DFT results

BEEF-vdW run on ZrIr2Zn [P4/mmm] finished: volume = 16.0 Å³ per atom
r2SCAN run on B2 NiAl [Pm-3m], -1% uniaxial strain along [110] finished: calculated band gap = 0.00 eV [experimental value: unstrained NiAl (CsCl structure, Pm-3m): band gap 0 eV (metallic, no gap)]